Calculated properties

With r²SCAN, we obtain for interstitial Ru in monoclinic HfO2 [P21/c] (in its lowest form at each charge) (remark: the supercell may bias an open shell's anisotropy; not checked against measurements) a sensitivity of the defect formation energy to biaxial tensile strain in the (001) plane, charge state +1, electron chemical potential at the VBM of -155 meV/% and a formation energy change per unit tensile strain under [100] uniaxial stress, q = +1, E$_{F}$ at the valence band maximum of -76 meV/%.
With HSE06, we obtain for the Cu$_\text{Zr}$ defect in monoclinic zirconia (ground-state configuration in each charge state) (remark: the supercell may bias an open shell's anisotropy; not checked against measurements) a sensitivity of the defect formation energy to biaxial tensile strain in the (001) plane, charge state -2, electron chemical potential at the VBM of -134 meV/% and a formation energy change per unit tensile strain under [100] uniaxial stress, q = -2, E$_{F}$ at the valence band maximum of -61 meV/%.